DFT results

Crystal & Case & Functional & Remark & Result \\
\hline
Ti silicate Ti-O scission by H$_{2}$O$_{2}$(aq) (cluster model TiF$_{3}$-OSi(OH)$_{3}$, no O-O scission) & 3 additional explicit water molecules, 1 M etchant, pathway in which the metal first binds the incoming group & ωB97M-V/C-PCM//B3LYP-D4 & this method missed its lab check; includes the metal's uptake of water; the metal may hold too few waters; forms with a further bridge, which can be much lower, were left out & Gibbs free energy at 25 °C of the fifth transition structure (breaking Ti–O bond) referenced to the infinitely separated reactants -8.5 kJ/mol; G$_{rel}$ of the product complex (25 °C, reference: infinitely separated reactants) -44.5 kJ/mol \\
Si–N bond cleavage in SiF$_{3}$-NHSi(CH$_{3}$)$_{3}$ (a cluster model of SiCN) by H$_{3}$PO$_{4}$ in aqueous solution & 3 added explicit waters, c(etchant) = 1 mol/L, along the associative path & LC-ωPBE-D3(BJ)/SMD//B3LYP-D4 & this method missed its lab check; no saddle was found, so a constrained structure stands in for it & Gibbs free energy at 25 °C of the fifth transition structure (breaking Si–N bond) referenced to the infinitely separated reactants 27.8 kJ/mol \\